Crystal  Functional  Remark  Result
amorphous B77C23 at 2.523 g/cm³  r2SCAN+rVV10  a learned potential made the glass  Young modulus 412 GPa; mean coordination 5.29; average bond distance 1.735 Å; energy of formation 0.243 eV atom⁻¹; calculated pressure -2.5 GPa
amorphous Si46C44H10 at 2.535 g/cm³  r2SCAN+rVV10  a learned potential made the glass  Young modulus 222 GPa; average bond distance 1.934 Å; energy of formation 0.156 eV atom⁻¹; calculated pressure -7.5 GPa
a-Si70C8N22 (2.207 g/cc)  r2SCAN+rVV10  a learned potential made the glass  Young modulus 119 GPa; average bond distance 2.100 Å; energy of formation -0.110 eV atom⁻¹; calculated pressure -5.5 GPa
a-Si62B8N30 (2.474 g/cc)  r2SCAN+rVV10  a learned potential made the glass  Young modulus 143 GPa; average bond distance 2.027 Å; energy of formation -0.354 eV atom⁻¹; calculated pressure -1.5 GPa
a-C79H21 (1.990 g/cc)  r2SCAN+rVV10  a learned potential made the glass  Young modulus 180 GPa; mean coordination 3.17; average bond distance 1.439 Å; energy of formation 0.363 eV atom⁻¹; calculated pressure 3.1 GPa
a-Si60C30O10 (2.331 g/cc)  r2SCAN+rVV10  a learned potential made the glass  Young modulus 141 GPa; average bond distance 2.005 Å; energy of formation -0.151 eV atom⁻¹; calculated pressure -4.8 GPa
a-C88H12 (3.036 g/cc)  r2SCAN+rVV10  a learned potential made the glass  Young modulus 682 GPa; mean coordination 3.71; average bond distance 1.513 Å; energy of formation 0.509 eV atom⁻¹; calculated pressure 18 GPa
a-Si55C45 (2.399 g/cc)  r2SCAN+rVV10  a learned potential made the glass  Young modulus 185 GPa; average bond distance 1.970 Å; energy of formation 0.300 eV atom⁻¹; calculated pressure -8.4 GPa
amorphous C55Si28H17 at 1.963 g/cm³  r2SCAN+rVV10  a learned potential made the glass  Young modulus 121 GPa; average bond distance 1.805 Å; energy of formation 0.341 eV atom⁻¹; calculated pressure -2.3 GPa
a-Si66N34 (2.338 g/cc)  r2SCAN+rVV10  a learned potential made the glass  Young modulus 136 GPa; mean coordination 3.57; average bond distance 2.032 Å; energy of formation -0.422 eV atom⁻¹; calculated pressure -5.1 GPa
a-Si52C26N22 (2.328 g/cc)  r2SCAN+rVV10  a learned potential made the glass  Young modulus 159 GPa; average bond distance 1.902 Å; energy of formation -0.129 eV atom⁻¹; calculated pressure -6.4 GPa
a-Si56C7H37 (2.215 g/cc)  r2SCAN+rVV10  a learned potential made the glass  Young modulus 89.6 GPa; mean coordination 4.03; average bond distance 2.291 Å; energy of formation 0.154 eV atom⁻¹; calculated pressure 7.2 GPa
a-Si83C17 (2.324 g/cc)  r2SCAN+rVV10  a learned potential made the glass  Young modulus 130 GPa; average bond distance 2.230 Å; energy of formation 0.259 eV atom⁻¹; calculated pressure -3.9 GPa
a-Si16B67N17 (1.791 g/cc)  r2SCAN+rVV10  a learned potential made the glass  Young modulus 130 GPa; average bond distance 1.796 Å; energy of formation 0.00941 eV atom⁻¹; calculated pressure -6.1 GPa
amorphous C50H50 at 1.538 g/cm³  r2SCAN+rVV10  a learned potential made the glass  Young modulus 57.6 GPa; mean coordination 3.39; average bond distance 1.477 Å; energy of formation 0.0667 eV atom⁻¹; calculated pressure 4.1 GPa
amorphous Si76C24 at 2.331 g/cm³  r2SCAN+rVV10  a learned potential made the glass  Young modulus 138 GPa; average bond distance 2.171 Å; energy of formation 0.294 eV atom⁻¹; calculated pressure -5.0 GPa
a-C54H46 (2.347 g/cc)  r2SCAN+rVV10  a learned potential made the glass  Young modulus 319 GPa; mean coordination 3.78; average bond distance 1.499 Å; energy of formation 0.207 eV atom⁻¹; calculated pressure 29 GPa
amorphous Si73H27 at 1.958 g/cm³  r2SCAN+rVV10  a learned potential made the glass  Young modulus 68.9 GPa; mean coordination 3.98; average bond distance 2.348 Å; energy of formation 0.208 eV atom⁻¹; calculated pressure 0.61 GPa
a-Si57H43 (1.873 g/cc)  r2SCAN+rVV10  a learned potential made the glass  Young modulus 54.8 GPa; mean coordination 4.00; average bond distance 2.334 Å; energy of formation 0.174 eV atom⁻¹; calculated pressure 2.2 GPa
amorphous Si63N31H6 at 2.345 g/cm³  r2SCAN+rVV10  a learned potential made the glass  Young modulus 135 GPa; mean coordination 3.60; average bond distance 2.043 Å; energy of formation -0.395 eV atom⁻¹; calculated pressure -4.4 GPa
a-Si19B38C43 (2.527 g/cc)  r2SCAN+rVV10  a learned potential made the glass  Young modulus 288 GPa; average bond distance 1.742 Å; energy of formation 0.168 eV atom⁻¹; calculated pressure -6.2 GPa
amorphous Si52H41N7 at 1.725 g/cm³  r2SCAN+rVV10  a learned potential made the glass  Young modulus 43.3 GPa; mean coordination 3.87; average bond distance 2.256 Å; energy of formation 0.0339 eV atom⁻¹; calculated pressure -0.14 GPa
a-Si95N5 (2.368 g/cc)  r2SCAN+rVV10  a learned potential made the glass  Young modulus 118 GPa; mean coordination 3.94; average bond distance 2.311 Å; energy of formation 0.185 eV atom⁻¹; calculated pressure 0.56 GPa
a-Si57C43 (2.411 g/cc)  r2SCAN+rVV10  a learned potential made the glass  Young modulus 182 GPa; average bond distance 1.992 Å; energy of formation 0.301 eV atom⁻¹; calculated pressure -7.2 GPa